DFT-LDA predicts that Ti2NbMoSi8 in C222 (remark: doubtful: it includes the strain energy of another functional's geometry) has an enthalpy of mixing ΔH_mix from the F222 end members TiMoSi4 and TiNbSi4 of 2.967 meV atom⁻¹.